Formula, Case, Theory, Remark, Result
InGaZnO₄ in a low-density amorphous state at 5.53 g/cm³, "O atom (neighbours In at 2.12 Å (which has 4 O), In at 2.13 Å (5 O), In at 2.16 Å (5 O), Zn at 2.29 Å (4 O); 2.56 Å from the defect) at interstitial H (charge -1; as H on metal; nearest metals Zn at 1.6 Å, In at 2.0 Å, Zn at 3.2 Å, Zn at 3.3 Å and In at 3.7 Å)", r2SCAN meta-GGA, such values missed their lab check; a learned potential made the glass; usually not the lowest form at this charge, ¹⁷O C_Q 4.02 MHz; η (EFG) 0.59
"In-Ga-Zn oxide (amorphous, 1:1:4 metal atomic ratio)", "O atom (bonded to 2 In and 2 Zn; 3.24 Å from the defect) at an O vacancy holding one H (charge -1; as H on metal; the missing O was bonded to 4 Zn; nearest metals Zn at 1.9 Å, Zn at 2.1 Å, Zn at 2.1 Å, Zn at 2.8 Å and Zn at 3.0 Å)", LAK on r²SCAN geometries, "such values missed their lab check; a learned potential made the glass; it may ionize in a larger cell; metals trap two of the electrons, and in HSE06 such forms are almost never as stable as charge +1", ¹⁷O C_Q -2.72 MHz
"In-Ga-Zn oxide (amorphous, 5:1:3 metal atomic ratio)", "O atom (bonded to 1 In, 1 Ga and 2 Zn; 2.52 Å from the defect) at an O vacancy holding two H (charge +2; as one H on metal and a hydroxyl; the missing O was bonded to 3 In and 1 Ga; nearest metals Ga at 1.8 Å, In at 2.3 Å, In at 2.3 Å, In at 2.3 Å and In at 3.5 Å)", LAK on r²SCAN geometries, such values missed their lab check; a learned potential made the glass, ¹⁷O C_Q 2.86 MHz
"In-Ga-Zn oxide (amorphous, 10:1:1 metal atomic ratio)", "O atom (bonded to 3 In at 2.04 to 2.09 Å), defect-free, quenched sample 4", r2SCAN meta-GGA, "such values missed their lab check; a learned potential made the glass; the sign means little, as η is near 1", ¹⁷O C_Q 2.06 MHz; η (EFG) 0.95
a-In-Zn-O (cation ratio In:Zn = 1:5), "O atom (bonded to 2 In and 2 Zn; 3.19 Å from the defect) at an O vacancy holding two H (charge 0; as two H on metals; the missing O was bonded to 3 In; nearest metals In at 2.0 Å, In at 2.3 Å, In at 2.8 Å, Zn at 3.5 Å and Zn at 3.6 Å)", HSE06 on r²SCAN geometries, such values missed their lab check; a learned potential made the glass, ¹⁷O C_Q 1.90 MHz
amorphous In-Ga-Zn oxide (In:Ga:Zn = 5:1:6), "O atom (bonded to 3 In and 1 Zn; to 2 In and 2 Zn without the defect; 2.06 Å from the defect) at an O vacancy holding one H (charge -1; as H on metal; the missing O was bonded to 1 In, 1 Ga and 1 Zn; nearest metals Ga at 1.6 Å, In at 2.2 Å, Zn at 2.9 Å, In at 3.3 Å and In at 3.5 Å)", r2SCAN meta-GGA, "such values missed their lab check; a learned potential made the glass; it may ionize in a larger cell; metals trap two of the electrons, and in HSE06 such forms are almost never as stable as charge +1", ¹⁷O C_Q -1.60 MHz; η (EFG) 0.39
"In-Ga-Zn oxide (amorphous, 1:3:2 metal atomic ratio)", "O atom (bonded to 2 Ga and 1 Zn; 3.30 Å from the defect) at an O vacancy holding two H (charge +2; as one H on metal and a hydroxyl; the missing O was bonded to 1 Ga and 3 Zn; nearest metals Ga at 1.7 Å, Zn at 2.1 Å, Zn at 2.2 Å, Zn at 2.7 Å and Ga at 3.0 Å)", LAK on r²SCAN geometries, such values missed their lab check; a learned potential made the glass; includes a lasting rearrangement of the glass, ¹⁷O C_Q 4.71 MHz
"In-Ga-Zn oxide (amorphous, 1:4:1 metal atomic ratio)", "O atom (neighbours Ga at 1.83 Å (which has 4 O), Zn at 1.95 Å (4 O), Ga at 1.96 Å (3 O); 2.96 Å from the defect) at an O vacancy holding one H (charge -1; as H on metal; the missing O was bonded to 1 In and 2 Ga; nearest metals Ga at 1.5 Å, In at 1.6 Å, Ga at 2.3 Å, Ga at 3.3 Å and Zn at 3.6 Å)", HSE06 on r²SCAN geometries, "such values missed their lab check; a learned potential made the glass; metals trap two of the electrons, and in HSE06 such forms are almost never as stable as charge +1", ¹⁷O C_Q 6.37 MHz; η (EFG) 0.52
"In-Ga-Zn oxide (amorphous, 4:2:3 metal atomic ratio)", "O atom (bonded to 2 In and 1 Ga; 2.70 Å from the defect) at an O vacancy (charge 0; the missing O was bonded to 2 In and 1 Ga; nearest metals Ga at 1.6 Å, In at 1.8 Å, In at 1.9 Å, In at 3.1 Å and Ga at 3.3 Å)", LAK on r²SCAN geometries, such values missed their lab check; a learned potential made the glass, ¹⁷O C_Q 3.98 MHz
"In-Ga-Zn oxide (amorphous, 2:2:1 metal atomic ratio)", "O atom (bonded to 1 In and 2 Ga; 1.77 Å from the defect) at interstitial H (charge -1; as a hydroxyl; nearest metals Ga at 2.3 Å, In at 2.4 Å, In at 2.4 Å, Zn at 2.5 Å and Ga at 2.5 Å)", HSE06 on r²SCAN geometries, "such values missed their lab check; a learned potential made the glass; it may ionize in a larger cell; metals trap two of the electrons, and in HSE06 such forms are almost never as stable as charge +1", ¹⁷O C_Q 5.17 MHz
amorphous In-Ga-Zn oxide (In:Ga:Zn = 3:1:2), "O atom (bonded to 2 In and 2 Zn; 3.14 Å from the defect) at an O vacancy holding two H (charge 0; as two H on metals; the missing O was bonded to 4 In; nearest metals In at 1.9 Å, In at 2.2 Å, In at 2.4 Å, In at 2.4 Å and Ga at 3.4 Å)", LAK on r²SCAN geometries, such values missed their lab check; a learned potential made the glass, ¹⁷O C_Q 1.94 MHz
a-In-Zn-O (cation ratio In:Zn = 1:3), "O atom (bonded to 1 In and 3 Zn at 1.92 to 2.20 Å) (the lower in coupling of 2 such), defect-free, quenched sample 3", r2SCAN meta-GGA, such values missed their lab check; a learned potential made the glass, ¹⁷O C_Q 2.04 MHz; η (EFG) 0.78